DFT results

r²SCAN+rVV10 run on PtNi3O6 [R3] finished: energy of formation = -1.01 eV/atom
HSE06 run on GaCuAg [P-6m2, #187] finished: energy of formation = -0.03 eV/atom